Simulation summary

[DFT-r2SCAN] In2O3 in the amorphous phase, In atom (bonded to 6 O; 2.81 Å from the defect) at interstitial H (charge -1; as a hydroxyl; nearest metals In at 2.5 Å, In at 2.6 Å, In at 2.7 Å, In at 2.8 Å and In at 2.9 Å) (remark: such values missed their lab check, which had only other elements; a learned potential made the glass; it may ionize in a larger cell; metals trap two of the electrons, and in HSE06 such forms are almost never as stable as charge +1; includes a lasting rearrangement of the glass): quadrupole coupling C_Q of ¹¹⁵In = -154 MHz, field-gradient asymmetry η = 0.54